First-principles data

hybrid DFT (HSE06) predicts that a lanthanum–hydrogen defect pair (La_Hf–H_i) in m-HfO2 (charge -1, spin 1/2, about C1 symmetry, nucleus: O with 4 Hf at 2.09 to 2.38 Å, 2.18 Å from the atom with the most spin) (remark: this charge is never the stable one) has an a_iso(¹⁷O) of -0.23 MHz, an axial component of the ¹⁷O hyperfine tensor, (A∥ − A_iso)/2 of -6.00 MHz, a ¹⁷O nuclear quadrupole coupling e²Qq/h of 0.97 MHz, an EFG asymmetry parameter η of 0.80, an integrated spin magnetization in the atom's Voronoi volume of 0.077 electrons and a p-projected spin magnetization within the atom's PAW sphere of 0.013 electrons.
PBEsol on HSE06 geometries gives a carbon–carbon defect pair (C_O–C_O) in alpha-quartz SiO2 (space group P3221, no. 154) (charge +1, spin 1/2, about C1 symmetry, nucleus: O with 2 Si at 1.59 to 1.62 Å, 3.78 Å from the atom with the most spin) (remark: this charge is never the stable one) an a_iso(¹⁷O) of -15.3 MHz, an axial component of the ¹⁷O hyperfine tensor, (A∥ − A_iso)/2 of -2.23 MHz, a ¹⁷O nuclear quadrupole coupling e²Qq/h of -5.07 MHz and an integrated spin magnetization in the atom's Voronoi volume of 0.014 electrons.
hybrid DFT (HSE06) predicts that copper in an interstitial position in alpha-Al2O3 (charge +2, spin 1/2, about Ci symmetry, nucleus: O with 4 Al at 1.84 to 2.00 Å, 4.61 Å from the atom with the most spin, mean of 4 alike) has an a_iso(¹⁷O) of -0.96 MHz, an axial component of the ¹⁷O hyperfine tensor, (A∥ − A_iso)/2 of -0.50 MHz, a ¹⁷O nuclear quadrupole coupling e²Qq/h of 2.43 MHz, an EFG asymmetry parameter η of 0.53, an integrated spin magnetization in the atom's Voronoi volume of 0.002 electrons and a p-projected spin magnetization within the atom's PAW sphere of 0.002 electrons.